Calculated properties

Crystal; Symmetry; Case; lab value; Theory; Computed energy band gap [eV]
AuBa₂O₂Cl; R3̄m; (112̄0)-plane biaxial strain: +2%; -; DSH+SOC; 5.00
Ag₂PdY₃; P3̄m1; -; -; HSE06; 0.00
H₃SBr; R3m; ε = +3% along [11̄00], all other strain components zero; -; HSE06+D3; 5.66
TeSeO₄; Pmc2₁; -; -; HSE06+D3(BJ); 4.77
Au₂InAsS₄; P1; -; -; HSE06; 1.81
IrDySi₃; I4mm; -; -; HSE06; 0.00
CaCo2Ge2; I4/mmm; -; -; HISS; 0.00
BiAs₃S₂Te₄; R3m; -; -; r2SCAN+D3(BJ)-ATM; 0.43
Al₃InN₃P; Pm; -; -; r2SCANh; 0.80
Al₃PAsSb; C222; uniaxial [010] strain of -2%; -; PBEsol; 0.88
strontiofluorite (SrF₂); -; -; -; DD-RSH-CAM; 12.91
cubic double perovskite NbAlSr₂O₆; -; -; -; evGW0@r2SCAN; 5.22
BaGa2H2; P-3m1; -; -; HSEsol; 0.00
PdMoHf₂; Fm3̄m; -; -; HSE06; 0.00
Y₂Se₃; C2/m; (001)-plane biaxial strain: -3%; -; SCAN0; 2.80
CsC₂O₂; C2/m; uniaxial [010] strain of -2.4%; -; MS1; 3.34
ZrTiPt; Imma; -; -; HSE06; 0.00
V₅Sc; Cmmm; -; -; MVS; 0.00
ZnMgO₂; R3m; under biaxial strain of +3.6% in the (101̄0) plane, other dimensions fixed; Mg0.5Zn0.5O (alloy): band gap 4.5 eV (film); evGW0@r2SCAN; 3.63
Zr₂Hf₂S₃Se₅; P3m1; under biaxial strain of +3% in the (0001) plane, other dimensions fixed; -; LDA; 0.59
ZnCd₃S₃Te; Pm; (010)-plane biaxial strain: +0.5%; -; GLLB-SC; 1.55
WNbSe₄; P2/m; keeping the NbWS₄ lattice; -; LDA; 0.00
Zn₃BeS₄; P4̄3m; ε = +1.6% along [001], all other strain components zero; -; HSE06; 3.91
Nb₂Li₂Se₃S; P3m1; uniaxial [112̄0] strain of +1.5%; -; optB88-vdW; 0.62